With r2SCAN+rVV10, we obtain for the reaction PhPO3H2 → C6H6O3P* + H* (by C-H scission; PhPO3H2 = phenylphosphonic acid) on pristine Ru(0001) (simulation cell cross-section 1.01 nm²) (remark: not checked against measurements) a reaction energy to the adsorbed products, relative to the separated reactants of -3.66 eV.
Calculations on monoclinic HfO2 (P21/c) (coherent with the (001) plane of the polar phase at -3% biaxial strain, in its own most stable orientation) with LDA (remark: not checked against measurements) yield a shortest pseudocubic lattice parameter of 4.828 Å, an intermediate pseudo-cubic cell parameter of 5.027 Å and a length of the longest pseudocubic cell edge of 5.337 Å.
With ωB97M-V/SMD//B3LYP-D4 with no outer waters, we obtain for the aqueous conversion of [TaO(OH)4(H2O)]⁻ (distorted octahedral, singlet) to [Ta(OH)6]⁻ (octahedral, singlet) (balancing H2O in the liquid state) (remark: not checked against measurements) a ΔG° at 25 °C of -2.2 kJ/mol.
Calculations on a Zn atom (bonded to 4 O; 3.30 Å from the defect) at an O vacancy holding two H (charge 0; as two H on metals; the missing O was bonded to 3 In and 1 Ga; nearest metals Ga at 1.9 Å, In at 2.3 Å, In at 2.4 Å, In at 2.8 Å and In at 3.6 Å) in underdense amorphous InGaZnO4 of density 5.53 g/cm³ with r2SCAN (remark: such values missed their lab check; a learned potential made the glass; includes a lasting rearrangement of the glass) yield a QCC C_Q for Zn-67 of -20.9 MHz and a quadrupole asymmetry parameter η of 0.51.
With r2SCAN with HSE06 band edges, we obtain for Ag_Si in ordered Ge0.25Si0.75 (P-4m2) (ordered alloy, Wyckoff 2g, site coordination 2 Si + 2 Ge, d_avg = 2.38 Å, optimal growth for incorporation on this site, Δμ(Ag) = 0 eV and Δμ(Si) = 0 eV vs. the pure elements) (remark: not checked against measurements) a formation energy at the VBM for charge state 0 of 2.65 eV, a formation energy at the VBM for charge state -1 of 3.30 eV and a defect formation energy with EF halfway between the VBM and CBM of 2.65 eV.
With r2SCAN, we obtain for a Zn atom (bonded to 4 O at 1.91 to 2.13 Å) in amorphous GaZnO_x (Ga/Zn = 1/5) (melt-quench model no. 2, without defects) (remark: such values missed their lab check; a learned potential made the glass) a QCC C_Q for Zn-67 of 21.8 MHz and a quadrupole asymmetry parameter η of 0.83.
With HSE06, we obtain for near-interface O vacancy in Si4O5N2/Si(001) (at a depth of 4.3 Å in amorphous Si4O5N2 from interface 1, 2-fold coordinated by Si) (remark: one site in one model; one charge is only metastable; this method missed its lab check; includes rebonding) a mass-weighted displacement ΔQ between charge states +2 and 0 of 11.2 amu^½ Å.
With RPBE-D3//r2SCAN+rVV10, we obtain for HF on C-type (bixbyite) Y2O3(111) after fluorination to 9.3 F per square nanometre (coverage 0.52 per nm², reacted: split into F (on Y) and H (on O), 1 F-H bond opened) (remark: not checked against measurements; one of several forms of this termination; other products may be lower) a reactive adsorption energy from the gas (negative if exothermic) of -1.19 eV.
With DD-PBE0 on r2SCAN+rVV10 geometries, we obtain for Be-alloyed rock-salt MgO containing 1 Be in place of Mg per 16 formula units (Cm-symmetry film with +2% equibiaxial strain in the (001) plane) (remark: not checked against measurements) a theoretical band-gap energy of 7.60 eV.
Calculations on Si lattice sites left vacant at random in CoSi (P213) (defect site fraction 3.1/100 overall, 6% on Si sites, spin-polarized with FM initial guess) with PBEsol yield a typical Si–Si nearest-neighbor distance of 2.69 Å, a typical shortest Si–Co distance for each Si atom of 2.27 Å and a typical Co–Co nearest-neighbor distance of 2.66 Å.
Calculations on the reaction H2* + Br* → HBr* + H* on Mo(110) precovered with 3.6 Br per nm² (1.12 nm² cell) with optB88-vdW//rev-vdW-DF2 (remark: not checked against measurements) yield a reaction energy at infinite separation of the adsorbed species of 1.37 eV.
With RPBE, we obtain for C-doped Rh Σ5 (310)[001] symmetric tilt grain boundary (fcc) (one solute per 0.91 nm² of boundary area) (remark: the same calculation in r2SCAN missed its lab check) a solute trapping energy at the most stable trap site relative to an interstitial site in bulk Rh, negative if trapped of -0.71 eV.
Calculations on an extra F atom in amorphous Ti35Al15N50 (in one cell, at the most stable site, with nearby atoms Al 1.81, Ti 2.05, N 2.52 Å away, without zero-point energy) with r2SCAN (remark: not checked against measurements; a most stable site has a host atom moved to another place, and a lower one may have been missed; a learned potential made the glass) yield an E_sol (most stable site, per atom, vs. F2 gas) of -4.79 eV.
With r2SCAN+rVV10, we obtain for one Kr atom in normal-density amorphous SiO2 generated by bond switching (lowest-energy interstitial site of one cell, centre 3.2 Å from the nearest pristine host atom, shortest contact with the host Kr···O 3.24 Å) (remark: not checked against measurements; the glass is a bond-switching model) an E(host + dissolved gas) − E(host) − E(free gas) of -0.28 eV and a zero-point correction to the dissolution energy of 0.01 eV.
With HSE06, we obtain for Ta_i in hexagonal La2O3 a nearest-neighbor Ta-O distance (charge state +5) of 1.98 Å, a nearest-neighbor Ta-O distance (charge state +3) of 2.18 Å, a nearest-neighbor Ta-O distance (charge state +2) of 2.21 Å and a nearest-neighbor Ta-O distance (charge state +1) of 2.24 Å.
With B2GP-PLYP-D3(BJ)//ωB97X-D3(BJ), we obtain for electron-impact dissociative attachment of ZrCl3Br gas forming ZrCl3 and Br⁻ (remark: not checked against measurements) a reaction threshold energy from thermochemistry at 0 K of 1.08 eV.
Calculations on gaseous MoF3 (name: molybdenum trifluoride) with CCSD(T)//ωB97X-D3(BJ) (remark: not checked against measurements; a ground state's spin is unsure) yield an EA_ad of 1.28 eV and a negative-ion vertical detachment energy of 2.33 eV.
With r2SCAN, we obtain for AlN in the B4 (wurtzite) structure ((0001) film, εxx = εyy = -1%, lowest unconstrained switching pathway found, 48 f.u. switched) (remark: not checked against measurements) a polarisation switching barrier of 97.4 meV per formula unit.
Calculations on an M-phase (P21/c) ZrO2 (001) film with 6 layers of metal ions and vacuum on both sides (2 F in place of one O, substitution density 2 per 27 Å² on each surface) with one-shot HSE06 on r2SCAN+rVV10 orbitals and geometries (remark: not checked against measurements; the k-mesh can miss a band edge) yield a mean electron affinity χ of the two faces, referenced to the bulk conduction band minimum of 4.75 eV.
Calculations on Al on Ga's site next to interstitial N in wurtzite GaN (P63mc) (charge -1, C1 symmetry, atom: the defect's N, with 1 N, 2 Ga and 1 Al as neighbours) with r2SCAN yield an on-site force constant along the stiffest axis (all other atoms fixed) of 45.3 eV/Å², an on-site force constant along the intermediate principal axis (all other atoms fixed) of 20.4 eV/Å² and an on-site force constant along the softest direction (all other atoms fixed) of 8.38 eV/Å².
With r2SCAN molecular dynamics, we obtain for a recoiling Si atom in SiC (P63mc) (4H polytype, on one of the polytype's inequivalent sites, bonded to 4 C, 192-atom cell at 0 K, kicked along [0.71 0.07 -0.78 1], 22° from pointing at a bonded neighbour, on a line that passes 0.7 Å from the C atom 1.8 Å ahead, one trajectory after a recoil of 67.5 eV) a potential energy increase ΔU with respect to the ideal lattice after 36.79 fs of 45.11 eV, a potential energy increase ΔU with respect to the ideal lattice after 55.82 fs of 49.93 eV, a potential energy increase ΔU with respect to the ideal lattice after 82.1 fs of 46.60 eV, a potential energy increase ΔU with respect to the ideal lattice after 123.38 fs of 44.61 eV, a potential energy increase ΔU with respect to the ideal lattice after 183.56 fs of 42.65 eV and a potential energy increase ΔU with respect to the ideal lattice after 277.49 fs of 38.77 eV.
Calculations on O_Te in t-Te with HSE06 yield a nearest-neighbor O-Te distance (charge state 0) of 2.01 Å, an off-center displacement of O (charge state 0) of 1.01 Å, a nearest-neighbor O-Te distance (charge state -2) of 1.89 Å and an off-center displacement of O (charge state -2) of 1.20 Å.
With RPBE//rev-vdW-DF2, we obtain for an adlayer of NO on Al/Ni-terminated NiAl(110) (0.94 nm² cell) (remark: not checked against measurements; at best metastable in rev-vdW-DF2) an adsorption energy per adsorbate averaged over the adlayer, 12.8 per square nanometre, negative if bound of -0.77 eV.
Calculations on SrPd5 (P6/mmm) with PBEsol (remark: not checked against measurements) yield a total Fermi surface area, summed over both spins of 31.2 Å⁻², a Fermi velocity averaged over the Fermi surface of 4.47 ×10⁵ m/s and a g(EF), electronic density of states per atom at the Fermi level of 0.883 states/(eV atom).